HSE06 gives Te 3d5/2 in BiSbTe$_{3}$ (space group No. 10) an E$_{B}$ referred to the valence-band maximum (VBM) of 569.22 eV.